Computed values

pair of bare Rh(111) and, as its reference, amorphous SiO2 with 4.1 OH/nm², initial uptake of tricarbonyl(trimethylenemethane)ruthenium with no inhibitor, precursor supplied at 10 Pa
functional: transition-state theory on r2SCAN+rVV10 (no better than guessing on published processes)
remark: this method missed its lab check on sticking probabilities; first steps on ideal surfaces, not a film's selectivity; one patch of a glass that a learned potential made; the reference surface relaxed to a lower form; the slab has a lower form; this approach missed its lab check on selectivity; uptake on Rh(111) may be too high
log10 of the ratio of the uptake rate on Rh(111) to that on SiO2 at 150 °C: 7.6